Ga₄As₃Bi (P4̄m2, tetragonal) by SevenNet-l3i5 (machine-learned potential) → volume 26.0 Å³ per atom
ordered CoGa₀.₅Al₀.₅ (P4/mmm, tetragonal) by GGA-PBEsol → volume 11.3 Å³ per atom
BaZrGe2 (Pmn21), +1% uniaxial strain along [010] by MACE-MPA-0 (machine-learned potential) → volume 24.9 Å³ per atom
Hf₄C₃N (R3̄m, rhombohedral) by GGA-PBE → volume 12.4 Å³ per atom